First-principles data

ωB97X-D3(BJ) predicts that the gas-phase reaction WH3(O)F + H2 → WH4(O) + HF has a distance between the newly bonded W and H atoms in the first product of 1.78 Å, a Mayer bond order of the new W-H bond in the first product of 0.95, a first product's Hirshfeld charge on tungsten of 0.59 e, a r(H–F) for the bond formed in the second product of 0.93 Å and a BO_Mayer(H–F) of the new bond in product 2 of 0.97.

ωB97X-D3(BJ) predicts that the transition state of the gas-phase ligand exchange WH2Cp2 + Al(N(CH3)2)3 → WH(N(CH3)2)Cp2 + AlH(N(CH3)2)2 (via the spin-singlet route) has a bond-breaking W···H distance of 2.38 Å, a bond order (Mayer) of the W–H bond undergoing cleavage of 0.27, a bond-breaking Al···N distance of 1.87 Å, a bond order (Mayer) of the Al–N bond undergoing cleavage of 0.77, a W···N separation in the nascent bond of 2.86 Å and a Mayer bond order of the forming W-N bond of 0.26.